Calculations on NiCu2Sn4 (space group R-3m) with PET-OMat-S (machine-learned potential) (remark: without LO-TO splitting) yield a highest Γ-point phonon frequency of 227 cm-1. Calculations on GdAgS2 (space group I41md) with PET-OMat-S (machine-learned potential) (remark: without LO-TO splitting) yield a highest Γ-point phonon frequency of 281 cm-1. With PET-OMAD-S+D3(BJ) (machine-learned potential), we obtain for BeHg2Te3 (space group Cmc21) (remark: without LO-TO splitting) a highest Γ-point phonon frequency of 474 cm-1. Calculations on Ca2LaRuO6 (space group C2/m) with SevenNet-0 (machine-learned potential) (remark: without LO-TO splitting) yield a highest Γ-point phonon frequency of 665 cm-1. With SevenNet-0+D3(BJ) (machine-learned potential), we obtain for Sr2ZnO3 (space group P-3m1) (remark: without LO-TO splitting) a highest Γ-point phonon frequency of 451 cm-1. Calculations on NaNCO (space group R3m) (at 4 GPa) with CHGNet 0.3.0 (machine-learned potential) (remark: without LO-TO splitting) yield a highest Γ-point phonon frequency of 2238 cm-1. Calculations on Mn2HfTeO8 (space group Cmmm) with GGA-PBEsol (remark: without LO-TO splitting) yield a highest Γ-point phonon frequency of 748 cm-1. With PET-OMat-S (machine-learned potential), we obtain for TiTaCo2Al4 (space group Pmm2) (remark: without LO-TO splitting) a highest Γ-point phonon frequency of 364 cm-1. Calculations on KBa2O6Cl (space group R-3m) with MACE-MPA-0 (machine-learned potential) (remark: without LO-TO splitting) yield a highest Γ-point phonon frequency of 581 cm-1. With PET-OMat-S (machine-learned potential), we obtain for Bi5SnS5 (space group C2/m) (remark: without LO-TO splitting) a highest Γ-point phonon frequency of 222 cm-1. With WC, we obtain for Au2ZnSiS4 (space group I-4) (remark: without LO-TO splitting) a highest Γ-point phonon frequency of 482 cm-1. Calculations on Mg3IrAu2 (space group P4/mmm) with GGA-PBEsol (remark: without LO-TO splitting) yield a highest Γ-point phonon frequency of 313 cm-1. Calculations on Hf2RePt (space group P4/mmm) with optB88-vdW (remark: without LO-TO splitting) yield a highest Γ-point phonon frequency of 190 cm-1. Calculations on MnRh2In (space group P4/mmm) (biaxial ε_∥ = -1%, (001) plane) with GGA-PBEsol (remark: without LO-TO splitting) yield a highest Γ-point phonon frequency of 253 cm-1. With LDA, we obtain for RbInAsH (space group P63mc) (remark: without LO-TO splitting) a highest Γ-point phonon frequency of 1527 cm-1. With GGA-PBEsol, we obtain for Cs2InCrCl6 (space group Fm-3m) (remark: not the ground state; without LO-TO splitting) a highest Γ-point phonon frequency of 284 cm-1. Calculations on AgPd5AlGa (space group I4mm) with PET-OMat-S (machine-learned potential) (remark: without LO-TO splitting) yield a highest Γ-point phonon frequency of 282 cm-1. With GGA-PBEsol, we obtain for HfLi4Zn (space group F-43m) (remark: without LO-TO splitting) a highest Γ-point phonon frequency of 626 cm-1. With PET-MAD-S 1.6+D3(BJ) (machine-learned potential), we obtain for carbon ditelluride (CTe2) (space group Pbcn) (under an applied pressure of 1 GPa) (remark: doubtful: it relaxed to a cell whose proportions differ from the given one's by over 8%; without LO-TO splitting) a highest Γ-point phonon frequency of 1059 cm-1. With GGA-PBEsol, we obtain for Ir5Al6 (space group Immm) (remark: without LO-TO splitting) a highest Γ-point phonon frequency of 397 cm-1. With PET-OMAD-S+D3(BJ) (machine-learned potential), we obtain for SbGaS3 (space group R3m) (remark: without LO-TO splitting) a highest Γ-point phonon frequency of 335 cm-1. With rVV10, we obtain for C18H10F2N2O4 (space group P-1) (under an applied pressure of 2 GPa) (remark: without LO-TO splitting) a highest Γ-point phonon frequency of 3202 cm-1. With HSE, we obtain for ordered Mg0.5Zn0.5S (space group P-4m2) (biaxial ε_∥ = +0.75%, (001) plane) (remark: without LO-TO splitting) a highest Γ-point phonon frequency of 348 cm-1. Calculations on Ag3TeF8 (space group C222) with SevenNet-0 (machine-learned potential) (remark: without LO-TO splitting) yield a highest Γ-point phonon frequency of 399 cm-1.